First-principles data

Task: estimate the r²SCAN result for orthorhombic GdScS$_{3}$(121) surface (space group Pnma) (S-terminated, with 2 S beneath, from the bulk band edges).
Answer: ionization potential 6.19 eV

Q: What does HSE06 give for orthorhombic Sr$_{2}$MnSb$_{2}$(100) surface (space group Pnma) (terminated by a half layer of Sb, with 2 Sb and Mn beneath, from the bulk band edges)?
A: The ionization potential is 5.04 eV.

Q: What does HSE06 give for the (001) surface of Ag2GaAlTe4 (space group I-4) (ending in half a plane of AgGa over 2 Te, from the bulk band edges)?
A: The ionization potential is 5.42 eV.

Task: estimate the r²SCAN result for orthorhombic Rb$_{2}$Zn$_{3}$S$_{4}$(010) surface (space group Ibam) (Zn-terminated, with 2 S beneath, from the bulk band edges).
Answer: ionization potential 5.42 eV

Q: What does r²SCAN give for the (100) surface of MgZnS2 (space group Pmc21) (ending in MgS over ZnS, from the bulk band edges)?
A: The ionization potential is 6.17 eV.

Task: estimate the r²SCAN+rVV10 result for cubic Rb$_{2}$LiDyBr$_{6}$(100) surface (space group Fm-3m) (terminated by a half layer of Rb$_{2}$Br$_{2}$, with LiDyBr$_{4}$ beneath, from the bulk band edges) (remark: 4f levels left out).
Answer: ionization potential 6.19 eV

Task: estimate the r²SCAN result for rhombohedral BaSeF$_{6}$(11-20) surface (space group R-3m) (terminated by 2 F, with BaSeF$_{2}$ beneath, from the bulk band edges).
Answer: ionization potential 6.86 eV

Task: estimate the r²SCAN result for the (011) surface of Sn(SeO3)2 (space group P21/c) (ending in O over Se and O, from the bulk band edges).
Answer: ionization potential 8.18 eV

Task: estimate the HSE06 result for triclinic C$_{13}$H$_{10}$CdFNO$_{5}$(011) surface (space group P-1) (O-terminated, with 2 H beneath, from the bulk band edges).
Answer: ionization potential 7.31 eV

Q: What does HSE06 give for orthorhombic Cs$_{4}$Zn$_{3}$F$_{10}$(001) surface (space group Cmce) (terminated by a half layer of F, with Zn beneath, from the bulk band edges)?
A: The ionization potential is 8.62 eV.

Task: estimate the r²SCAN+U result for orthorhombic SrNi$_{2}$Fe(PO$_{4}$)$_{3}$(110) surface (space group Imma) (terminated by a half layer of Fe, with O beneath, from the bulk band edges).
Answer: ionization potential 6.83 eV

Q: What does HSE06 give for rhombohedral KPrS$_{2}$(10-14) surface (space group R-3m) (S-terminated, with KPr beneath, from the bulk band edges) (remark: 4f levels left out)?
A: The ionization potential is 5.46 eV.

Task: estimate the r²SCAN result for monoclinic KGdPdO$_{3}$(20-1) surface (space group C2/m) (O-terminated, with K beneath, from the bulk band edges).
Answer: ionization potential 4.49 eV

Task: estimate the HSE06 result for the (100) surface of BaGa2O3S (space group Imm2) (ending in Ba2O2 over Ga2S, from the bulk band edges).
Answer: ionization potential 5.15 eV

Q: What does r²SCAN give for triclinic Sr$_{3}$Ga$_{3}$N$_{5}$(100) surface (space group P-1) (N-terminated, with 2 Sr beneath, from the bulk band edges)?
A: The ionization potential is 3.19 eV.

Q: What does r²SCAN give for tetragonal BaSr$_{2}$GaO$_{4}$F(112) surface (space group I4/mcm) (terminated by a half layer of Ba$_{2}$Sr$_{2}$O$_{2}$, with 2 O beneath, from the bulk band edges)?
A: The ionization potential is 3.26 eV.

Q: What does r²SCAN give for monoclinic Cu$_{2}$UO$_{2}$(PO$_{4}$)$_{2}$(20-1) surface (space group C2/m) (O-terminated, with P, 2 O and O beneath, from the bulk band edges)?
A: The ionization potential is 10.08 eV.

Q: What does r²SCAN+rVV10 give for monoclinic C$_{16}$H$_{14}$N$_{2}$O$_{4}$Pb(010) surface (space group C2/c) (terminated by 2 H, with 2 H and C$_{2}$N$_{2}$ beneath, from the bulk band edges)?
A: The ionization potential is 5.24 eV.

Task: estimate the r²SCAN+rVV10 result for the (001) surface of Ba6As3P (space group P21/c) (ending in half a plane of Ba2As2 over 2 Ba, from the bulk band edges).
Answer: ionization potential 2.70 eV

Q: What does r²SCAN+rVV10 give for the (100) surface of C8H10K2N2Zn (space group C2/c) (ending in half a plane of K over H, from the bulk band edges)?
A: The ionization potential is 5.79 eV.

Task: estimate the HSE06 result for orthorhombic ordered GeTe$_{0.25}$Se$_{0.75}$(010) surface (space group Pmn2$_{1}$) (Ge-terminated, with GeTeSe beneath, from the bulk band edges).
Answer: ionization potential 4.55 eV

Q: What does HSE06 give for the (100) facet of mawsonite (Cu$_{6}$Fe$_{2}$SnS$_{8}$) (CuSnS$_{2}$-terminated, with Cu$_{2}$S$_{2}$ beneath, from the bulk band edges)?
A: The ionization potential is 5.66 eV.

Task: estimate the HSE06 result for wurtzite-derived CdGeN$_{2}$(110) surface (CdN-terminated, with Cd beneath, from the bulk band edges).
Answer: ionization potential 5.83 eV

Task: estimate the r²SCAN result for monoclinic K$_{4}$Na$_{2}$Si$_{6}$O$_{15}$(100) surface (space group C2/c) (terminated by a half layer of K, with O beneath, from the bulk band edges).
Answer: ionization potential 5.26 eV

Task: estimate the HSE06 result for monoclinic InSb$_{2}$S$_{4}$Cl(001) surface (space group C2/m) (SbS-terminated, with S beneath, from the bulk band edges).
Answer: ionization potential 5.76 eV

Q: What does HSE06 give for the (001) surface of AsSe2 (space group C2) (ending in Se over AsSe, from the bulk band edges)?
A: The ionization potential is 5.42 eV.

Q: What does HSE06 give for the (011) surface of CuMnCrO4 (space group Imma) (ending in half a plane of Mn over Cu, from the bulk band edges)?
A: The ionization potential is 3.52 eV.

Task: estimate the r²SCAN result for monoclinic Bi$_{6}$ZnO$_{8}$(SO$_{4}$)$_{2}$(001) surface (space group C2) (terminated by a half layer of O, with O beneath, from the bulk band edges).
Answer: ionization potential 7.18 eV

Q: What does r²SCAN give for triclinic Mg$_{4}$TiN$_{4}$(-221) surface (space group P-1) (terminated by MgN (out of Mg$_{4}$TiN$_{4}$), with Mg$_{3}$TiN$_{3}$ (out of Mg$_{4}$TiN$_{4}$) and Mg$_{4}$TiN$_{4}$ beneath, from the bulk band edges)?
A: The ionization potential is 4.66 eV.

Q: What does HSE06 give for orthorhombic MnSc$_{2}$TeO$_{8}$(112) surface (space group Cmmm) (terminated by 4 O, with MnSc$_{2}$Te beneath, from the bulk band edges)?
A: The ionization potential is 7.76 eV.

Task: estimate the r²SCAN result for tetragonal Ag$_{2}$HgGeS$_{4}$(101) surface (space group I-42m) (terminated by a half layer of Hg, with S beneath, from the bulk band edges).
Answer: ionization potential 5.65 eV

Q: What does HSE06 give for langasite-type Sr$_{3}$Ga$_{3}$TaSi$_{2}$O$_{14}$(10-10) surface (O-terminated, with Sr beneath, from the bulk band edges)?
A: The ionization potential is 8.06 eV.